Simulation summary

Crystal	Space group	Functional	Remark	Formation enthalpy [eV/atom]
IrRuSi2	No. 31	vdW-DF	doubtful: it includes the strain energy of another functional's geometry	-0.45
TaCu	Cmcm	r2SCAN+rVV10	-	0.12
InGa2AsSb2	P3m1	r2SCAN	-	-0.23
MgHfZrPd	No. 99	mBEEF	-	-0.48